compound & space group & case & theory & result \\
\hline
In$_6$GaAlP$_8$ & R3m & - & PET-OMAD-S (machine-learned potential) & C$_{44}$ 28.77 GPa; ν$_H$ 0.295; Vickers hardness (empirical model) 4.925 GPa; polycrystalline longitudinal elastic wave velocity v$_l$ 5.019 km s⁻¹; transverse elastic wave velocity in the polycrystal 2.707 km s⁻¹; Debye temperature from elastic constants 311.5 K \\
Zn$_4$Se$_3$SF$_4$ & P1 & - & r2SCAN & ρ 4.062 g/cm³; ⟨d$_{NN}$⟩ 2.061 Å; unit cell dimension a 5.934 Å; b lattice parameter 6.328 Å; unit cell dimension c 6.655 Å; avg. distance from Se to its 3 NNs 2.401 Å \\
HfMnRu2 & P4/mmm & on the lattice of NbMnRu2 & PBEsol & D(E) averaged from about 0.2 eV below to about 0.2 eV above E$_F$ 0.524 states/eV per atom; mean Fermi speed 4.312 10⁵ m/s; DOS spin polarization near E$_F$ 50.94 %; highest spin moment of any atom 3.154 μB \\
FeIr$_3$ & P4/mmm & biaxially strained by +0.75% in the (001) plane & r2SCAN & atomic volume 13.9 Å^3/atom \\